Simulation summary

Q: What does r2SCAN ΔSCF on r2SCAN+rVV10 geometries give for an O atom (in C9H17N2O3Zr; bonded to C and O, and to Zr of the surface) of the adsorbed product of the step O-Zr(C5H5)(NMe2)2* + O3 → O-Zr(C5H5)(NMe2)(NMeCH2-OOOH)* (earlier: ZrCp(NMe2)3 binds at O-H and loses NMe2 as HNMe2) on hydroxyl-covered monoclinic ZrO₂(-111) with a bridging OH density of 4.5 × 10¹⁴ cm⁻² (coverage = 0.75/nm2) (remark: its lab check passed, but had no case like this; the product may have lower forms)?
A: The initial-state part of BE(O 1s) − BE(substrate O 1s) is 3.05 eV.

Task: estimate the LAK on r2SCAN geometries result for an O atom (bonded to 1 Ga and 3 Zn; 3.71 Å from the defect) at an O vacancy (charge 0; the missing O was bonded to 1 Ga and 2 Zn; nearest metals Zn at 1.3 Å, Ga at 1.6 Å, Ga at 2.8 Å, Zn at 2.9 Å and Zn at 3.4 Å) in amorphous InGaZnO_x (In/Ga/Zn molar ratio 1/3/6) (remark: such values missed their lab check; a learned potential made the glass).
Answer: oxygen-17 quadrupolar coupling C_Q 5.36 MHz

Q: What does ωB97M-V//ωB97X-D3(BJ) give for the initial complex formed between RuF₅ and SiF₂ in the gas phase en route to the insertion product Ru(SiF₃)F₄ (quartet state) (remark: not checked against measurements)?
A: The enthalpy change from the free reactants at 298 K is -180.1 kJ mol⁻¹.

Q: What does r2SCAN+rVV10 give for the etch step (*N)3SiF + H2O(g) → (*N)2SiF(OH) + *NH (H2O breaking the Si-N back bond) on β-Si₃N₄(10-10) slab capped with 4.5 NH₂/nm² and 4.5 NH/nm² (simulation box with 1.32 nm² in-plane area)?
A: The E_HOMO (slab, before reaction, vs. vacuum) is -5.01 eV and the slab LUMO energy vs. vacuum before the reaction step is -0.74 eV.

Task: estimate the LAK on r2SCAN geometries result for a Ga atom (bonded to 4 O; 2.82 Å from the defect) at an O vacancy with two H 3.9 and 4.1 Å away (charge 0; as two H on metals; the missing O was bonded to 3 Ga; the metals nearest to the vacant site are Ga at 2.1 Å, Ga at 2.1 Å, Ga at 2.8 Å, Ga at 2.9 Å and Ga at 2.9 Å) in amorphous indium gallium oxide with an atomic In:Ga ratio of 1:5 (remark: such values missed their lab check; a learned potential made the glass; includes a lasting rearrangement of the glass).
Answer: ⁷¹Ga QCC (C_Q) -15.2 MHz

Task: estimate the HSE06 result for interstitial Si atom in the vicinity of the SiO₂/Si₃N₄ interface (2.4 Å into the amorphous Si3N4 from interface 1, bonded to 2 N + 1 O + 1 Si at charge +2, bonded to 2 N + 1 Si at charge -2, Fermi level at the VBM of amorphous Si3N4, against Si) (remark: one site in one model; includes a wider rearrangement of the stack; the defect moves or rebonds away from this site; its depth differs with its charge; not checked against measurements).
Answer: E^f (q = -1) 5.06 eV and E^f (q = -2) 8.33 eV

Task: estimate the HSE06 result for a hafnium dopant on an aluminum site neighboring an aluminum vacancy defect in alpha-Al₂O₃ (R-3c, #167) (charge -1, spin 1/2, about C1 symmetry, nucleus: Al with 6 O at 1.88 to 1.94 Å, part of the defect, 3.66 Å from the atom with the most spin) (remark: the isotropic part lacks core polarization).
Answer: smallest-magnitude principal value of the ²⁷Al hyperfine tensor 0.39 MHz, ²⁷Al principal hyperfine constant Aii (middle in magnitude) -0.74 MHz and largest-magnitude principal value of the ²⁷Al hyperfine tensor -0.76 MHz

Q: What does r2SCAN+rVV10 give for a C atom (bonded to 3 H and C) of intact adsorbed acetic acid on bare zinc-blende ZnS(110) (coverage = 0.82/nm2)?
A: The bond distance R(C–H) is 1.09 Å, the bonded C–C distance is 1.49 Å and the height z (z = 0 at the top heavy atom of the adsorbate-free surface) is 2.8 Å.

Q: What does r²SCAN give for an O atom (bonded to 2 Ga and 1 Zn; 2.91 Å from the defect) at interstitial H (charge +1; as a hydroxyl; nearest metals Ga at 2.2 Å, Ga at 2.4 Å, Ga at 2.6 Å, Ga at 3.1 Å and Zn at 3.3 Å) in amorphous gallium zinc oxide with an atomic Ga:Zn ratio of 2:1 (remark: such values missed their lab check; a learned potential made the glass)?
A: The oxygen-17 quadrupolar coupling C_Q is 5.81 MHz and the asymmetry ηQ of the quadrupole coupling tensor is 0.40.

Task: estimate the r²SCAN result for interstitial H in non-crystalline In-Y oxide of metal ratio In:Y = 5:1 (H attached to In (1.90 Å) and a second In (2.20 Å), 2.51 Å from the closest O, charge state q = -1) (remark: a learned potential made the glass; this method's wavenumbers just missed their lab check).
Answer: largest harmonic wavenumber of the hydrogen vibrations 1292 cm⁻¹ and Bader charge of H -0.50 e

Task: estimate the r2SCAN+rVV10//rev-vdW-DF2 result for the step MoCl₄* + SiI₃* → MoCl₃* + SiClI₃* on the Si-terminated (10-11) facet of hexagonal MoSi₂ (remark: the same calculation in rev-vdW-DF2 missed its lab check; the surface itself rearranges; an adsorbate has partly split; a lower path, on which other bonds change too, may exist).
Answer: Ea relative to separately adsorbed reactants 1.81 eV

Q: What does LAK on r2SCAN geometries give for an O atom (neighbours Ga at 1.85 Å (which has 4 O), Ga at 1.87 Å (4 O), In at 2.28 Å (6 O); 2.34 Å from the defect) at an O vacancy holding one H (charge +1; as H on metal; the missing O was bonded to 1 In and 2 Ga; nearest metals Ga at 1.9 Å, In at 2.3 Å, Ga at 2.5 Å, Ga at 2.8 Å and Ga at 3.5 Å) in amorphous indium gallium oxide with an atomic In:Ga ratio of 1:2 (remark: such values missed their lab check; a learned potential made the glass)?
A: The oxygen-17 quadrupolar coupling C_Q is 5.19 MHz and the asymmetry ηQ of the quadrupole coupling tensor is 0.78.